{"compound": "hydroxylated α-cristobalite SiO₂(101) (single silanols, 4.9 OH/nm²)", "system": "C atom (in a molecule with no bond to the surface; bonded to 3 H and C; one of 3 alike) of intact adsorbed NEt3, coverage 0.61 per nm²", "method": "r²SCAN+rVV10", "C-H bond distance [Å]": 1.09, "length of the C–C bond [Å]": 1.52, "height above the topmost non-hydrogen atom of the adsorbate-free surface [Å]": 1.4}